[DFT-HSE06] K5LiSb2 (#166), Zn replacing Li (Zn_Li), on 1 of 4 sublattice sites: computed widest DOS gap near the Fermi level E_F = 0.988 eV, computed energy gap between occupied and unoccupied states = 0.000 eV